r2SCAN meta-GGA run on cubic Ca₃AlN [Pm3̄m], using the Ca₃GaN cell parameters finished: resistivity at 300 K = 26.7 μΩ cm